Crystal & System & Theory & Remark & Result \\
\hline
otherwise H-covered Si(001)-2×1 & reaction SiHCl3(g) → SiHCl2* + Cl* (dissociative adsorption) at the two atoms of one dimer (bare Ge and bare Ge), 2.36 nm² cell & HSE06-D3(BJ)//r2SCAN+rVV10 & r2SCAN+rVV10 missed its lab check on barriers & surface reaction barrier from the adsorbed reactant, E$_{act}$ 0.36 eV; transition-state energy relative to the separated reactants -0.18 eV; reverse barrier 1.75 eV; effective energy barrier (largest climb from any state to any later state on the path) 0.36 eV \\
H/Ge(110) surface, H-covered everywhere but the reaction site & reaction Si2H6(g) → Si2H5* + H* (dissociative adsorption) at two bonded surface atoms (bare Ge and bare Ge), cell cross-section 1.36 nm² parallel to the surface & rev-vdW-DF2//r2SCAN+rVV10 & r2SCAN+rVV10 missed its lab check on barriers & surface reaction barrier from the adsorbed reactant, E$_{act}$ 0.83 eV; transition-state energy relative to the separated reactants 0.44 eV; reverse barrier 1.72 eV; effective energy barrier (largest climb from any state to any later state on the path) 0.83 eV \\
GaP(001)-2×2:H & reaction Al(CH3)3(g) + H* → Al(CH3)2* + CH4(g) (exchange with a surface group; the molecule's C atom bonds to the surface group's H atom, and the rest of the molecule stays on the surface) at a surface P atom, a single H on every dimer, surface cell of 1.18 nm² & RPBE//r2SCAN+rVV10 & not checked against measurements & surface reaction barrier from the adsorbed reactant, E$_{act}$ 0.64 eV; transition-state energy relative to the separated reactants 0.57 eV; activation energy of the reverse reaction starting from the adsorbed products 0.94 eV \\
α-cristobalite SiO$_2$(101) with a single-silanol density of 4.9 × 10^14 cm⁻² & etch step (*NH)3SiF + CH3F(g) → (*NH)2SiF2 + *NH(CH3) (CH3F breaking the Si-N back bond; NH in place of three of the site's O neighbours), simulation cell with a 1.63 nm² cross-section parallel to the surface & ωB97M-V//r2SCAN+rVV10 & r2SCAN+rVV10 missed its lab check on barriers & forward activation barrier starting from the adsorbed reactant 2.83 eV; transition-state energy relative to the separated reactants 2.45 eV; reverse barrier 3.02 eV \\
silicon-rich hydrogenated amorphous silicon nitride (SiN:H) with 13% H (modelled as Si52N56H16) & reaction Si-N + H2O → Si-OH + H-N of one molecule with one Si-N bond, at one 1.75 Å bond picked as typical, with the attacked Si bonded to 1 H and 3 N, and the leaving N to 3 Si at angles of 108° and 125° to the bond & r2SCAN+rVV10 & barely checked against measurements; the glass is a bond-switching model; other bonds change too; probably about 0.2 eV too low, to judge by coupled cluster on molecules; the attacked bond doesn't fully break & activation energy relative to the molecule's lowest-energy state next to the bond 1.87 eV \\
bare Pt(111) & reaction BuSH → SBu* + H* (by S-H scission; BuSH = butanethiol), 1.07 nm² cell & optB88-vdW//r2SCAN+rVV10 & r2SCAN+rVV10 missed its lab check on barriers; its electronic state is in doubt & E$_{TS}$ − E$_{IS}$, with the adsorbed state as initial state (IS) 0.20 eV; transition-state energy relative to the separated reactants -1.53 eV \\
otherwise clean In0.25Ga0.75N(10-10) & reaction Mg(C5H5)2(g) + NH2* → NH(MgC5H5)* + C5H6(g) (exchange with a surface group; the two bonds swap partners) at a surface Ga atom, a neighbouring N bears H, 1.39 nm² cell & ωB97M-V//r2SCAN+rVV10 & not checked against measurements; a higher saddle may lie on the way; a lower path may exist; crowded by its periodic images; one random arrangement of the alloy; the saddle covers only a later part of the step & forward barrier from the beginning of the reaction path 1.84 eV; transition-state energy relative to the separated reactants -1.01 eV; activation energy of the reverse reaction starting from the adsorbed products 0.52 eV \\
amorphous HfO2 with 6.7 OH per nm² & reaction O-H* + HfCp(NMe2)3 → O-Hf(NMe2)3* + CpH (HfCp(NMe2)3 = (cyclopentadienyl)tris(dimethylamido)hafnium), 1.19 nm² cell & HSE06-D3(BJ)//r2SCAN+rVV10 & r2SCAN+rVV10 missed its lab check on barriers; a higher saddle may lie on the way; crowded by its periodic images; includes a rearrangement of the surface; one patch of a glass that a learned potential made; other bonds change too & E$_{TS}$ − E$_{IS}$, with the adsorbed state as initial state (IS) 1.17 eV \\
bare tungsten (110) facet & etch step Cl2(g) → 2 Cl (each on 3 W) (Cl2 breaking its Cl-Cl bond), simulation cell with a 1.13 nm² cross-section parallel to the surface & r2SCAN+rVV10 & not checked against measurements; no saddle was found & barrier height measured from the initial state of the reaction path 0.00 eV \\
amorphous Si3N4 with 4.3 NH2 and 4.3 NH per nm² & reaction [C5H7O2]* + Mo(NtBu)2(NMe2)2 → NMe2* + [C5H7O2]Mo(NtBu)2(NMe2) (Mo(NtBu)2(NMe2)2 = bis(tert-butylimido)bis(dimethylamido)molybdenum) at a full inhibitor layer of acetylacetone (enol) (bound by Hacac + NH2* → C5H7O2* + NH3; 3.4 per nm²), 1.16 nm² cell & r2SCAN+rVV10 & not checked against measurements; crowded by its periodic images; from a constrained structure, not a true saddle; its edge-sharing tetrahedra may be unusually reactive; one patch of a glass that a learned potential made; the slab has a lower form & E$_{TS}$ − E$_{IS}$, with the adsorbed state as initial state (IS) 5.56 eV \\
clean Si(001)-2×1 & reaction SiH3Cl(g) → SiH2Cl* + H* (dissociative adsorption) at facing atoms of two dimer rows (bare Si and bare Si), 2.36 nm² cell & RPBE//r2SCAN+rVV10 & r2SCAN+rVV10 missed its lab check on barriers & E(TS) − E(adsorbed reactants) 0.13 eV; transition-state energy relative to the separated reactants 0.31 eV; reverse barrier 1.40 eV; overall E$_a$ (max. rise from any state to a later state) 0.31 eV \\
bare TiN(100) surface & reaction [C5H4N]* + Ru(PhEt)(Et-chd) → [C5H4N]Ru(PhEt)* + Et-chd (Ru(PhEt)(Et-chd) = (1-ethyl-1,4-cyclohexadiene)(ethylbenzene)ruthenium) at a full inhibitor layer of pyridine (bound by pyridine → C5H4N* + ½ H2; 4.5 per nm²), cell footprint 1.78 nm² & r2SCAN+rVV10 & not checked against measurements; from a constrained structure, not a true saddle; its electronic state is in doubt & E$_{TS}$ − E$_{IS}$, with the adsorbed state as initial state (IS) 6.19 eV \\
hydroxylated α-Al2O3(0001), with 15.3 bridging OH per nm² & reaction O-H* + Hf(NEtMe)4 → O-Hf(NEtMe)3* + HNEtMe (first ligand exchange), 1.37 nm² cell & RPBE//r2SCAN+rVV10 & r2SCAN+rVV10 missed its lab check on barriers & surface reaction barrier from the adsorbed reactant, E$_{act}$ 0.46 eV; transition-state energy relative to the separated reactants 2.10 eV; activation energy of the reverse reaction starting from the adsorbed products 0.04 eV \\
a-InGaZnO$_4$ with 6.9 OH/nm² & reaction O-H* + O-AlMe2* → (O)2AlMe* + CH4 (later ligand exchange; following O-H* + AlMe3 → O-AlMe2* + CH4; the grafted Al is bonded to one O and one OH of the surface), cell cross-section 1.16 nm² parallel to the surface & r2SCAN+rVV10 & this method missed its lab check on barriers; one patch of a glass that a learned potential made & activation energy E$_a$ 0.89 eV; activation energy of the reverse reaction starting from the adsorbed products 1.61 eV \\
InP(110) (clean surface) & reaction SiH4(g) → SiH3* + H* (dissociative adsorption; SiH3 goes to the P atom and H to the In atom) at two top atoms that surface each other across a trough (bare In and bare P), calculated in a cell of 1.47 square nanometers & HSE06-D3(BJ)//r2SCAN+rVV10 & r2SCAN+rVV10 missed its lab check on barriers & E(TS) − E(adsorbed reactants) 0.32 eV; transition-state energy relative to the separated reactants -0.13 eV; reverse barrier 0.35 eV; overall E$_a$ (max. rise from any state to a later state) 0.32 eV \\
pristine monoclinic ZrO$_2$($\bar{1}$11) & ligand transfer O* + NbCl5 → O-NbCl4* + Cl*, which hands Cl to a top Zr atom (originally bonded to 6 O), simulation cell with a 1.33 nm² cross-section parallel to the surface & ωB97M-V//r2SCAN+rVV10 & not checked against measurements; a higher saddle may lie on the way & forward activation barrier starting from the adsorbed reactant 0.39 eV; transition-state energy relative to the separated reactants -3.25 eV; reverse barrier 0.75 eV \\
clean (110) face of In$_{0.5}$Ga$_{0.5}$P & reaction AsH3(g) → AsH2* + H* (dissociative adsorption; AsH2 goes to the Ga atom and H to the P atom) at two bonded surface atoms (bare Ga and bare P), cell cross-section 1.36 nm² parallel to the surface & ωB97M-V//r2SCAN+rVV10 & r2SCAN+rVV10 missed its lab check on barriers; one random arrangement of the alloy & surface reaction barrier from the adsorbed reactant, E$_{act}$ 1.37 eV; transition-state energy relative to the separated reactants 0.72 eV; reverse barrier 1.70 eV \\
H-covered GaN(0001)-2×2 with N adatoms & reaction CH3(g) + H* → CH4(g) (abstraction by a radical) at a surface N adatom, 1.05 nm² cell & r2SCAN+rVV10 & this method missed its lab check on barriers; a higher saddle may lie on the way; an electron probably moves on adsorption; the barrier may be largely the molecule's release from another site; the surface has already gained unpaired spins & surface reaction barrier from the adsorbed reactant, E$_{act}$ 1.35 eV \\
(010)-oriented β-Ga$_2$O$_3$ with a hydroxylated surface, 5.8 terminal and 5.8 bridge-bonded OH per nm² & reaction (O)2GaMe* + H2O → (O)2Ga(OH)* + CH4 (co-reactant's ligand exchange; following O-H* + GaMe3 → O-GaMe2* + CH4 and then O-H* + O-GaMe2* → (O)2GaMe* + CH4; the grafted Ga is bonded to two O and two OH of the surface), cell cross-section 1.37 nm² parallel to the surface & ωB97M-V//r2SCAN+rVV10 & r2SCAN+rVV10 missed its lab check on barriers; a higher saddle may lie on the way; a lower path may exist; the barrier may be largely the molecule's release from another site & surface reaction barrier from the adsorbed reactant, E$_{act}$ 1.62 eV; transition-state energy relative to the separated reactants 0.49 eV; activation energy of the reverse reaction starting from the adsorbed products 1.19 eV \\
amorphous-phase Si$_2$N$_2$O & reaction Si-O + NH3 → Si-NH2 + H-O of one molecule with one Si-O bond, average of 3 typical bonds & r2SCAN on r2SCAN+rVV10 geometries & barely checked against measurements; a learned potential made the glass; probably about 0.2 eV too low, to judge by coupled cluster on molecules; at some sites the attacked bond doesn't fully break; includes the molecule's move from another atom, where it may react more easily; at some sites a higher saddle may lie on the way & activation energy relative to the molecule's lowest-energy state next to the bond 2.98 eV \\
clean (001) surface of C54-TiSi$_2$ & reaction HfCp2Me2 → C12H15Hf* + H* (by C-H scission; HfCp2Me2 = bis(cyclopentadienyl)dimethylhafnium), cell footprint 1.57 nm² & optB88-vdW//r2SCAN+rVV10 & r2SCAN+rVV10 missed its lab check on barriers; a lower, reacted state exists; the slab has a lower form & E$_{TS}$ − E$_{IS}$, with the adsorbed state as initial state (IS) 0.65 eV \\
AlN(0001) with 75% of the surface Al atoms bearing NH$_2$ and 25% bearing NH$_3$ & reaction Mo(MeCp)(CO)2(NO) → Mo(MeCp)(CO)(NO)* + CO (Mo(MeCp)(CO)2(NO) = dicarbonyl(methylcyclopentadienyl)(nitrosyl)molybdenum), cell footprint 1.00 nm² & rev-vdW-DF2//r2SCAN+rVV10 & r2SCAN+rVV10 missed its lab check on barriers; the polar slab has an unscreened field & E$_{TS}$ − E$_{IS}$, with the adsorbed state as initial state (IS) 1.74 eV; transition-state energy relative to the separated reactants 1.14 eV \\
H-terminated Si(001)-(2×1) apart from the reaction site, with one subsurface Sn atom directly below the reaction site & reaction Cl* + H* → HCl(g) (recombinative desorption) at the two atoms of one dimer (Si-Cl and Si-H), cell cross-section 2.36 nm² parallel to the surface & HSE06-D3(BJ)//r2SCAN+rVV10 & r2SCAN+rVV10 missed its lab check on barriers; no saddle was found & activation energy E$_a$ 2.93 eV \\
bare Mo(110) & reaction thiophene → C4H4S* (with its ring open), 1.12 nm² cell & optB88-vdW//r2SCAN+rVV10 & r2SCAN+rVV10 missed its lab check on barriers; the saddle may be that of another motion & E$_{TS}$ − E$_{IS}$, with the adsorbed state as initial state (IS) 0.02 eV; transition-state energy relative to the separated reactants -2.45 eV \\
bare Ir(111) & reaction F* + SiF3* → SiF4 (ligand's removal by a reducing agent's fragment; following SiF4 → SiF3* + F*; the grafted Si is bonded to one Ir of the surface), 1.02 nm² cell & r2SCAN+rVV10 & not checked against measurements & activation energy E$_a$ 0.39 eV; activation energy of the reverse reaction starting from the adsorbed products 0.97 eV \\
H-precovered 4H-SiC(0001) surface with bilayer steps, bare only where the reaction needs open sites & reaction SiHCl3(g) → SiCl3* + H* (dissociative adsorption; SiCl3 goes to the C atom and H to the Si atom) at an atom of a step's edge and the lower terrace's nearest (bare C and bare Si), cell cross-section 2.62 nm² parallel to the surface & HSE06-D3(BJ)//r2SCAN+rVV10 & r2SCAN+rVV10 missed its lab check on barriers & surface reaction barrier from the adsorbed reactant, E$_{act}$ 0.01 eV; transition-state energy relative to the separated reactants -0.57 eV; reverse barrier 2.48 eV; effective energy barrier (largest climb from any state to any later state on the path) 0.01 eV \\